DFT results

formula  case  theory  remark  interlayer relaxation between cation layers 1 and 2 relative to the bulk (numbered from the surface, averaged over both faces) [%]  interlayer relaxation between cation layers 2 and 3 relative to the bulk (numbered from the surface, averaged over both faces) [%]  interlayer relaxation between cation layers 3 and 4 relative to the bulk (numbered from the surface, averaged over both faces) [%]  interlayer relaxation between cation layers 4 and 5 relative to the bulk (numbered from the surface, averaged over both faces) [%]  interlayer relaxation between cation layers 5 and 6 relative to the bulk (numbered from the surface, averaged over both faces) [%]  interlayer relaxation between cation layers 6 and 7 relative to the bulk (numbered from the surface, averaged over both faces) [%]
antipolar o-Hf₀.₅Zr₀.₅O₂ (201) film (Pbca, freestanding, 12 cation layers thick)  indexing cell: 10.0 × 5.2 × 5.1 Å, cation order: alternating Hf/Zr planes, adsorbates: none  r2SCAN+rVV10  this method missed its lab check  -5.3  -0.4  0.7  -0.6  -0.2  0.1